Computed values

* hydroxylated monoclinic HfO₂(1̄11) surface (2.3 terminal OH/nm², 2.3 bridging OH/nm²), surface Hf atom (bonded to 6 O, and to F of the adsorbate; 1.6 Å below the adsorbate-free surface's top heavy atom; one of 2 alike) beside intact adsorbed ClF3, coverage 0.76 × 10¹⁴ cm⁻²: PBEsol ΔSCF on r²SCAN+rVV10 geometries (remark: its lab check passed, but had no case like this; partly dissociated, with a bond stretched by over 18%; its calibration, in a metal, may not carry over; at best metastable, as a reacted form is lower; less sure for a transition metal in a compound) Hf 4f7/2 core-level binding energy (CLBE, from the surface's pre-adsorption vacuum level, aligned to one measured peak) 21.20 eV
* α-cristobalite SiO2(101) with 4.9 single silanols per nm², Hf atom (in C16H41HfN4; bonded to 4 N, and to O of the surface) of reacted Hf(NEt2)4 (turned into C16H41HfN4 (with H from the slab, on O)), coverage 0.61 per nm²: PBEsol ΔSCF on r²SCAN+rVV10 geometries (remark: its lab check passed, but had no case like this; its calibration, in a metal, may not carry over; other products may be lower; less sure for a transition metal in a compound) Hf 4f7/2 core-level binding energy (CLBE, from the surface's pre-adsorption vacuum level, aligned to one measured peak) 20.14 eV